Computed values

Crystal & Symmetry & Case & expt. & Theory & Remark & Result \\
\hline
HfMo₂C₃ & P-3m1, trigonal & - & - & HSE06 & doubtful: it includes the strain energy of another functional's geometry & formation energy -0.24 eV per atom \\
ScPSe₃ & P2₁/m, monoclinic & - & - & r2SCAN0 & - & calculated smallest direct gap 1.510 eV \\
Ag₅Zn & P-6m2, hexagonal & - & - & HSE06 & - & volume 17.3 Å³ per atom \\
Sn₄PbSe₅ & I4/m, tetragonal & at a pressure of 8 GPa & - & LDA & - & lowest optical phonon at the zone centre (negative if imaginary) 47.76 cm⁻¹ \\
ordered Ac₂Se₁.₅S₀.₅Te & Cm, monoclinic & under uniaxial strain of +1% in the [010] direction, other dimensions fixed & - & HSE06 & - & calculated band gap 2.69 eV \\
ZrCuIn & F-43m, cubic & - & - & PBEsol & - & formation energy -0.27 eV per atom \\
ordered Sn₀.₄Ge₀.₂Si₀.₄ & R-3m, rhombohedral & biaxially strained by +1.6% in the (0001) plane & - & HSE06 & doubtful & calculated smallest direct gap 0.419 eV \\
Hf₃Pt₂SSe₉ & P3m1, trigonal & - & - & LDA & - & formation energy -0.99 eV per atom \\
ordered Sn₀.₅Si₀.₅O₂ & Cmmm, orthorhombic & - & - & GW (G0W0 from r2SCAN) & - & calculated smallest direct gap 4.674 eV \\
Cs2MoOCl5 & I4mm & - & - & SCAN0 & - & magnetic moment 0.11 μB per atom \\
SrPdH₄ & Immm, orthorhombic & +4.5% [001]/[100] shear strain & - & HSEsol & - & calculated smallest direct gap 3.154 eV; energy relative to the unstrained cell 0.845 meV/atom; shear stress 0.505 GPa \\
Tl₂BaSn₂Te₄ & C2/m, monoclinic & under uniaxial strain of +3% in the [010] direction & - & r2SCAN & - & longest distance from Ba to its first shell of neighbours 3.507 Å; mean transverse strain -0.840 % \\
LaRh₂Si₂N & I4/mmm, tetragonal & - & - & HISS & - & volume 15.5 Å³ per atom \\
Y₃PdZn₂ & P-3m1, trigonal & - & - & WC & - & density of states within about 0.2 eV of the Fermi level 0.584 states/eV per atom \\
Sc3Y2GaN6 & P3m1 & - & - & PBEsol & - & hole mass (harmonic mean over directions) 0.347 m_e; shear modulus (Hill average) 47.50 GPa; Young's modulus (Hill average) 128.7 GPa; elastic constant C11 184.2 GPa; elastic constant C12 141.6 GPa; elastic constant C13 121.2 GPa \\
LaY₃Fe₄C₄ & I4mm, tetragonal & - & - & r2SCAN & - & formation energy -0.13 eV per atom \\
alpha-elemental tin & Fd-3m, cubic & +6.75% [110]/[001] shear strain & - & vdW-DF3-opt2 & - & density of states within about 0.2 eV of the Fermi level 0.099 states/eV per atom \\
ordered AlP₀.₇₅As₀.₂₅ & R3m, rhombohedral & biaxially strained by -1.5% in the (0001) plane & - & r2SCAN & - & lattice constant a 3.846 Å; lattice constant c 38.56 Å; density 2.781 g/cm³; mean distance to the nearest neighbour 2.365 Å; shortest distance from P to its first shell of neighbours 2.360 Å; longest distance from P to its first shell of neighbours 2.369 Å \\
ordered GeS₀.₂Se₀.₆Te₀.₂ & R3m, rhombohedral & biaxially strained by -1% in the (0001) plane & - & r2SCAN & - & lowest optical phonon at the zone centre (negative if imaginary) 34.09 cm⁻¹ \\
wurtzite BeO & P63mc & +5.4% shear strain between [11-20] and [0001] & unstrained BeO (P63mc): thermal conductivity = 250 W/(m K) (substrate), thermal conductivity = 260 W/(m K) (ceramic, 293 K); unstrained BeO (bromellite, P63mc): thermal conductivity = 370 W/(m K) (in the basal plane) & PET-OMAD-S (machine-learned potential) & - & mean lattice thermal conductivity at 300 K 305.5 W/(m K); lattice thermal conductivity across the c axis at 300 K 309.3 W/(m K); lattice thermal conductivity along the c axis at 300 K 297.9 W/(m K); mean lattice thermal conductivity at 300 K with a single isotope of each element 311.2 W/(m K) \\
V₆Mo₃Al₂Zn & Immm, orthorhombic & - & - & HSE06 & - & density of states within about 0.4 eV of the Fermi level 0.682 states/eV per atom \\
In₅N₂PAs₂ & Cm, monoclinic & - & - & HSE06 & - & volume 21.8 Å³ per atom \\
Mg₂CdSc₆Zn₃ & Cmmm, orthorhombic & - & - & r2SCAN & - & formation energy -0.29 eV per atom \\
Ba3CaO4 & Cmmm & - & - & HSE06 & - & calculated band gap 3.16 eV \\
CuNb2Sb3 & P-4m2 & -1.5% uniaxial strain along [001] & - & r2SCAN+SOC & - & density of states within about 0.2 eV of the Fermi level 0.519 states/eV per atom; energy relative to the unstrained cell 2.591 meV/atom; uniaxial stress, positive in tension -2.936 GPa \\
Na₂CaGeCl₆ & R3, rhombohedral & - & - & vdW-DF-C09 & - & bulk modulus 35 GPa \\
GeIBr₂ & C2/m, monoclinic & at a pressure of 2 GPa & - & rVV10 & - & lowest optical phonon at the zone centre (negative if imaginary) 25.93 cm⁻¹ \\
SrCuTeF & P4/nmm, tetragonal & under uniaxial strain of +1.2% in the [100] direction & - & r2SCAN & - & energy relative to the unstrained cell 0.796 meV/atom; uniaxial stress, positive in tension 1.026 GPa \\
RbKNaSb & P6₃mc, hexagonal & - & - & MS-PBEl & doubtful: the cell isn't fully relaxed & hole mass (harmonic mean over directions) 0.762 m_e \\
RbCl2F & P4/mmm & - & - & PET-MAD-S 1.6 (machine-learned potential) & - & lowest optical phonon at the zone centre (negative if imaginary) 64.74 cm⁻¹ \\
YScAsTe & R3m, rhombohedral & - & - & HSE06 & - & density of states within about 0.2 eV of the Fermi level 0.448 states/eV per atom; mean Fermi velocity 4.297 10⁵ m/s \\
ordered Mg₀.₅Zn₀.₂₅Cd₀.₂₅Te & Pm, monoclinic & +2.4% (001) biaxial strain, out-of-plane dimension fixed & - & SevenNet-l3i5 (machine-learned potential) & - & energy relative to the unstrained cell 9.108 meV/atom; mean in-plane stress, positive in tension 1.704 GPa \\